First-principles data

Within r²SCAN, Cu2Sb-type manganese aluminum germanide is found to have a CIELAB lightness L* of 74, a redness (a*) of -1, a color parameter b* of 1 and a C* value in CIELAB color space of 1.

TaNbMn (space group I4mm) was studied in r²SCAN, where its CIELAB lightness L* equals 83, its redness (a*) equals -1, its color parameter b* equals 0.00 and its C* value in CIELAB color space equals 1.

Within r²SCAN, BaAg₄ (space group Fmmm) is found to have a CIELAB lightness L* of 84, a redness (a*) of -3, a color parameter b* of -1 and a C* value in CIELAB color space of 4.

Within r²SCAN, Zr₃Rh₂AuAl₃ (space group P6̄2m) is found to have a CIELAB lightness L* of 80, a redness (a*) of -5, a color parameter b* of 5 and a C* value in CIELAB color space of 6.

Within r2SCAN+U, BiCr₂GeO₈ (space group Cmmm) is found to have a CIELAB lightness L* of 51, a redness (a*) of -1, a color parameter b* of -2 and a C* value in CIELAB color space of 3.

Ca₅Ag₂Au (space group I4/mcm) was studied in r²SCAN, where its CIELAB lightness L* equals 87, its redness (a*) equals 2, its color parameter b* equals 5 and its C* value in CIELAB color space equals 6.

Within r²SCAN, BaIrSn₂Ge (space group I4mm) is found to have a CIELAB lightness L* of 76, a redness (a*) of 1, a color parameter b* of 2 and a C* value in CIELAB color space of 2.

Within r²SCAN, Ba₂Ga₃Ge (space group Fmmm) is found to have a CIELAB lightness L* of 70, a redness (a*) of 7, a color parameter b* of 1 and a C* value in CIELAB color space of 7.